First-principles data

We ran r2SCAN on the (001) surface of TaV2N (C2/m) (11.2 Å film) (remark: doubtful) and found that its γ_surf is 3.47 J m⁻².

We ran MACE-MPA-0 (machine-learned potential) on Nb2Mo (001) (I4/mmm) (9.7 Å film) and found that its γ_surf is 2.07 J m⁻².